According to hybrid DFT (HSE06), Ru₂SrGe₂ [I4/mmm] has a near-Fermi-level density of states (DOS, window half-width ≈ 0.2 eV) of 0.259 states/eV per atom.